amorphous phase of MgSiO₃, one Kr atom, at one cell's bottleneck, in a ring of 4 Mg, 3 Si and 7 O atoms, centred 1.56 Å from the nearest atom of the undisturbed glass, closest contact Kr to O 2.58 Å, at the transition state by r²SCAN+rVV10 (remark: a learned potential made the glass; bonds of the glass change; a lower path may be missing) => Bader charge on Kr -0.02 e, maximum displacement d_max of any glass atom 1.62 Å, glass strain energy 2.57 eV